Computed values

crystal & system & functional & remark & result \\
\hline
Si$_{40}$O$_{40}$N$_{18}$C$_{10}$H$_{14}$ model of amorphous SiOCN with 11 at.% hydrogen & reaction Si-O + NH3 → Si-NH2 + H-O of one molecule with one Si-O bond, at one 1.68 Å bond picked for a low transition state, with the attacked Si bonded to 2 O, 1 N and 1 C, and the leaving O to 2 Si at an angle of 153° to the bond & PBE0-D3(BJ) on r2SCAN+rVV10 geometries & the glass is a bond-switching model; the highest of 2 saddles & calculated gap of the cell at Γ (at the transition state) 6.34 eV \\
organosilica glass (SiCOH) with Si:CH3 = 3:2 (model composition Si$_{27}$C$_{18}$O$_{45}$H$_{54}$) & reaction Si-CH3 + NH3 → Si-NH2 + CH4 of one molecule with one Si-CH3 bond, one site picked for a low-lying TS, d(Si–C) = 1.83 Å, attacked Si bound to 3 O + 1 C, leaving C to 3 H + 1 Si, ∠Si–C–X = 110°, 110°, 112° & PBE0-D3(BJ) on r2SCAN+rVV10 geometries & the glass is a bond-switching model & calculated gap of the cell at Γ (before the molecule comes) 7.97 eV; calculated gap of the cell at Γ (with the molecule beside it, before it reacts) 7.01 eV; calculated gap of the cell at Γ (at the transition state) 5.89 eV; calculated gap of the cell at Γ (in the product) 6.83 eV \\
amorphous TiO2 & reaction Ti-O + H2 → Ti-H + H-O of one molecule with one Ti-O bond, at one 2.22 Å bond picked as typical, with the attacked Ti bonded to 6 O, and the leaving O to 4 Ti at angles of 101°, 109° and 141° to the bond & r2SCAN+rVV10 & a learned potential made the glass; reducing the cations instead may be far more favourable & calculated gap of the cell at Γ (at the transition state) 2.89 eV; calculated gap of the cell at Γ (in the product) 2.90 eV \\
borosilicate glass (Si$_{30}$B$_{8}$O$_{72}$ model, Si:B = 15:4) & reaction B-O + HF → B-F + H-O of one molecule with one B-O bond, a single 1.38 Å bond, picked for its low product energy, between the attacked B (bound to 3 O) and the leaving O (bound to 2 B, bond angle 130°) & PBE0-D3(BJ) on r2SCAN+rVV10 geometries & the glass is a bond-switching model & calculated gap of the cell at Γ (before the molecule comes) 8.28 eV; calculated gap of the cell at Γ (with the molecule beside it, before it reacts) 8.26 eV; calculated gap of the cell at Γ (at the transition state) 8.40 eV; calculated gap of the cell at Γ (in the product) 8.39 eV \\
Si$_{52}$N$_{56}$H$_{16}$ supercell representing Si-rich amorphous SiN:H with 13 at% H & reaction Si-N + HF → Si-F + H-N of one molecule with one Si-N bond, one representative bond, length 1.75 Å, reacting Si center with 1 H and 3 N neighbors, departing N with 3 Si at 108° and 125° relative to the bond & PBE0-D3(BJ) on r2SCAN+rVV10 geometries & the glass is a bond-switching model & calculated gap of the cell at Γ (before the molecule comes) 3.99 eV; calculated gap of the cell at Γ (with the molecule beside it, before it reacts) 3.99 eV \\
LaAlO$_{3}$ with an amorphous structure & reaction La-O + NH3 → La-NH2 + H-O of one molecule with one La-O bond, at one representative 2.33 Å La–O bond, attacked La coordinated by 7 O, leaving O by 1 Al and 2 La at 98° and 131° to that bond & PBE0-D3(BJ) on r2SCAN+rVV10 geometries & a learned potential made the glass & calculated gap of the cell at Γ (before the molecule comes) 6.04 eV; calculated gap of the cell at Γ (with the molecule beside it, before it reacts) 6.15 eV; calculated gap of the cell at Γ (at the transition state) 6.14 eV; calculated gap of the cell at Γ (in the product) 6.06 eV \\
Si$_{2}$N$_{2}$O with an amorphous structure & reaction Si-N + NH3 → Si-NH2 + H-N of one molecule with one Si-N bond, one scissile bond of 1.79 Å selected for a low-lying transition state, with 4 N around the target Si and 3 Si around the leaving N, whose other bonds are at 93° and 156° to it & PBE0-D3(BJ) on r2SCAN+rVV10 geometries & a learned potential made the glass & calculated gap of the cell at Γ (before the molecule comes) 5.38 eV; calculated gap of the cell at Γ (with the molecule beside it, before it reacts) 5.46 eV; calculated gap of the cell at Γ (at the transition state) 5.47 eV; calculated gap of the cell at Γ (in the product) 5.48 eV \\
GeO$_{2}$ with an amorphous structure & reaction Ge-O + HF → Ge-F + H-O of one molecule with one Ge-O bond, for one 1.76 Å Ge–O bond chosen for its low-energy transition state, attacked Ge coordinated by 4 O, leaving O by 2 Ge, Ge–O–Ge angle 110° & PBE0-D3(BJ) on r2SCAN+rVV10 geometries & a learned potential made the glass; the attacked bond doesn't fully break & calculated gap of the cell at Γ (at the transition state) 5.92 eV; calculated gap of the cell at Γ (in the product) 5.90 eV \\
hydrogenated amorphous silicon carbonitride (a-SiCN:H, 39 at.% H, Si$_{36}$N$_{22}$C$_{28}$H$_{54}$ cell) & reaction Si-N + NH3 → Si-NH2 + H-N of one molecule with one Si-N bond, for a single 1.77 Å bond selected for its low transition-state energy, attacked Si coordinated by 3 N and 1 C, leaving N by 3 Si at 118° and 122° to that bond & PBE0-D3(BJ) on r2SCAN+rVV10 geometries & the glass is a bond-switching model & calculated gap of the cell at Γ (before the molecule comes) 5.49 eV; calculated gap of the cell at Γ (with the molecule beside it, before it reacts) 5.43 eV; calculated gap of the cell at Γ (at the transition state) 5.45 eV; calculated gap of the cell at Γ (in the product) 5.62 eV \\
Na$_{2}$Si$_{2}$O$_{5}$ with an amorphous structure & reaction Na-O + H2O → Na-OH + H-O of one molecule with one Na-O bond, at a representative 2.33 Å Na–O bond, with the attacked Na coordinated by 5 O, and the leaving O by 1 Si and 3 Na at 94°, 101° and 113° to that bond & PBE0-D3(BJ) on r2SCAN+rVV10 geometries & a learned potential made the glass; the attacked bond doesn't fully break & calculated gap of the cell at Γ (at the transition state) 5.15 eV; calculated gap of the cell at Γ (in the product) 4.89 eV \\
phosphosilicate glass with one P to eight Si (modelled as Si32P4O74) & reaction P-O + H2 → P-H + H-O of one molecule with one P-O bond, at one 1.57 Å bond picked as typical, with the attacked P bonded to 4 O, and the leaving O to 1 P and 1 Si at an angle of 153° to the bond & PBE0-D3(BJ) on r2SCAN+rVV10 geometries & the glass is a bond-switching model & calculated gap of the cell at Γ (before the molecule comes) 7.85 eV; calculated gap of the cell at Γ (with the molecule beside it, before it reacts) 7.91 eV; calculated gap of the cell at Γ (in the product) 7.96 eV \\
HfSiO$_{4}$ with an amorphous structure & reaction Si-O + H2 → Si-H + H-O of one molecule with one Si-O bond, one bond chosen as representative, 1.62 Å long, coordination 4 O at the attacked Si and 2 Si at the leaving O, angle at that O 133° & PBE0-D3(BJ) on r2SCAN+rVV10 geometries & a learned potential made the glass & calculated gap of the cell at Γ (before the molecule comes) 6.57 eV; calculated gap of the cell at Γ (with the molecule beside it, before it reacts) 6.58 eV; calculated gap of the cell at Γ (at the transition state) 5.94 eV; calculated gap of the cell at Γ (in the product) 6.50 eV \\